Calculated properties

[r²SCAN] Mg2Ni2Ge3 (space group C2/m): average net Bader charge per Mg atom = 1.59 e, average net Bader charge per Ni atom = -0.83 e, average net Bader charge per Ge atom = -0.51 e
[r²SCAN] Na4Ag (space group I41/a): average net Bader charge per Na atom = 0.62 e, average net Bader charge per Ag atom = -1.96 e
[r²SCAN] Pt8Ga2Ge (space group C2/m): average net Bader charge per Pt atom = -0.35 e, average net Bader charge per Ga atom = 0.95 e, average net Bader charge per Ge atom = 0.93 e
[r²SCAN+rVV10] FeTa2Se6 (space group C2/m): average net Bader charge per Fe atom = 0.66 e, average net Bader charge per Ta atom = 1.77 e, average net Bader charge per Se atom = -0.70 e